crystal & space group & system & functional & theoretical band gap [eV] \\
\hline
BeCN$_2$ & I$\bar{4}$2d & external pressure of 12 GPa & HSE06 hybrid DFT & 5.5 \\